DFT results

Task: estimate the BEEF-vdW result for rhombohedral RbSmO₂ (R3̄m).
Answer: magnetic moment per atom 1.2 μB per atom

Task: estimate the r²SCAN result for tetragonal MnFeGe₂ (P4/mmm) (on the lattice of MnFeSi2).
Answer: magnetic moment per atom 0.2 μB per atom